Task: estimate the DFT (PBE) result for H2PbNi2As2O10 (C2/m) (remark: not the ground state).
Answer: average nearest-neighbor distance at the 6-coordinate Ni site 1.983 Å